Simulation summary

We ran r2SCAN on GdRh3 [P63/mmc] and found that its bulk modulus is 177 GPa. When orthorhombic W2MoCoB3 [Cmcm, #63] is calculated with r2SCAN, the bulk modulus is 350 GPa. When monoclinic CoMnO4 [C2/c, #15] is calculated with r²SCAN+U, the bulk modulus is 113 GPa. We ran r²SCAN+rVV10 on triclinic Au2SnF8 [P-1, #2] and found that its bulk modulus is 35 GPa. We ran r2SCAN on tetragonal WPt6Cu [P4/mmm, #123] and found that its bulk modulus is 272 GPa. We ran r2SCAN on NbIrSi [Pnma] and found that its bulk modulus is 263 GPa. We ran r2SCAN on rhombohedral SrAl2As2O7 [R32, #155] and found that its bulk modulus is 72 GPa. We ran r²SCAN+rVV10 on rhombohedral KNdTe2 [R-3m, #166] and found that its bulk modulus is 30 GPa. We ran r2SCAN on hexagonal TaCrSi [P-62m, #189] and found that its bulk modulus is 240 GPa. We ran r2SCAN on tetragonal Pd5Cu2Bi [I4/mmm, #139] and found that its bulk modulus is 155 GPa. When CaRhGa6 [P4/mmm] is calculated with r2SCAN, the bulk modulus is 81 GPa. We ran r2SCAN on Li2Al2Si3O10·2H2O [Fdd2] and found that its bulk modulus is 44 GPa. We ran r²SCAN+rVV10 on tetragonal Ba2RhIrGe2 [P-4m2, #115] and found that its bulk modulus is 33 GPa. We ran r2SCAN on tetragonal YCoNiSi2 [I-4m2, #119] and found that its bulk modulus is 144 GPa. We ran r2SCAN on rhombohedral Y4Ru2Au [R-3m, #166] and found that its bulk modulus is 90 GPa. We ran r²SCAN+rVV10 on orthorhombic CuInTeS [I2_12_12_1, #24] and found that its bulk modulus is 62 GPa.